DFT results

Formula & Functional & Result \\
\hline
Fm-3m PaN(111) on Fm-3m SrS(100) & r2SCAN+rVV10 & minimum atom–atom distance between film and substrate 2.99 Å; interfacial dipole shift 1.49 eV \\
cubic ZrN (100)/tetragonal SrO2 (001) junction & r2SCAN+rVV10 & minimum atom–atom distance between film and substrate 1.81 Å; interfacial dipole shift -3.07 eV \\
hexagonal SrAg5 (10-10)/triclinic Mg2V2O7 (001) junction & r2SCAN+rVV10 & minimum atom–atom distance between film and substrate 2.33 Å; interfacial dipole shift -1.24 eV \\
Fm-3m HfN(100) on F-43m GaAs(110) & r2SCAN+rVV10 & minimum atom–atom distance between film and substrate 2.64 Å; interfacial dipole shift -2.88 eV \\
Fm-3m YSb(100) on Pnma YF3(010) & r2SCAN+rVV10 & minimum atom–atom distance between film and substrate 2.36 Å; interfacial dipole shift 0.699 eV \\
hexagonal Ti2AlC (0001)/cubic AlAs (111)A junction & r2SCAN+rVV10 & minimum atom–atom distance between film and substrate 2.65 Å; interfacial dipole shift 1.18 eV \\
body-centered cubic Ta (110)/cubic AlAs (110) junction & r2SCAN+rVV10 & minimum atom–atom distance between film and substrate 2.61 Å; interfacial dipole shift 0.483 eV \\
C2/c SrGa4O7(110) on Fd-3m Si(100) & r2SCAN+rVV10 & minimum atom–atom distance between film and substrate 1.70 Å; interfacial dipole shift -1.45 eV \\
Fm-3m Pd(111) on C2/c SnNb2O6(100) & r2SCAN+rVV10 & minimum atom–atom distance between film and substrate 2.62 Å; interfacial dipole shift 0.935 eV \\
rhombohedral PtTe (0001)/M-NdNbO4 (110) junction, coincidence cell 2 & r2SCAN+rVV10 & minimum atom–atom distance between film and substrate 3.13 Å; interfacial dipole shift 0.286 eV \\
P6/mmm YCo5(0001) on P-3m1 BaMg2Bi2(0001) & r2SCAN+rVV10 & minimum atom–atom distance between film and substrate 2.77 Å; interfacial dipole shift 1.11 eV \\
tetragonal LaCuOS (001)/cubic Si (100) junction, coincidence cell 2 & r2SCAN+rVV10 & minimum atom–atom distance between film and substrate 2.36 Å; interfacial dipole shift -1.16 eV \\
body-centered cubic Nb (100)/trigonal BaMg2Sb2 (10-11) junction, coincidence cell 3 & r2SCAN+rVV10 & minimum atom–atom distance between film and substrate 2.81 Å; interfacial dipole shift 0.413 eV \\
cubic YZn (100)/monoclinic BiVO4 (010) junction & r2SCAN+rVV10 & minimum atom–atom distance between film and substrate 2.17 Å; interfacial dipole shift -1.92 eV \\
C2/c Cu6Sn5(001) on Fd-3m Si(100) & r2SCAN+rVV10 & minimum atom–atom distance between film and substrate 2.32 Å; interfacial dipole shift -0.326 eV \\
tetragonal SnO2 (100)/cubic SiC2N4 (100) junction, coincidence cell 4 & r2SCAN+rVV10 & minimum atom–atom distance between film and substrate 1.66 Å \\